uncovered (110) face of molybdenum, surface Mo atom (bonded to 10 Mo, and to 3 C of the adsorbate; 0.1 Å above the adsorbate-free surface's top heavy atom) beside intact adsorbed pyridine, adsorbate coverage of 0.89 per nm²; r²SCAN on r²SCAN+rVV10 geometries; Q_Bader of Mo (ground state): 0.29 e; atoms-in-molecules (AIM) charge on Mo with the core vacancy present and its charge counted: -0.17 e
uncovered (110) face of tungsten, Mo atom (in ClMoO2; bonded to 2 O and Cl, and to 2 W of the surface) of reacted MoO2Cl2 (split into ClMoO2 (on W) and Cl (on W)), adsorbate coverage of 0.88 per nm²; r²SCAN on r²SCAN+rVV10 geometries (remark: other products may be lower); Q_Bader of Mo (ground state): 1.27 e; atoms-in-molecules (AIM) charge on Mo with the core vacancy present and its charge counted: 0.88 e; number of electrons gained by the adsorbate on core-hole formation from Bader analysis, which overestimates the charge transfer: 1.18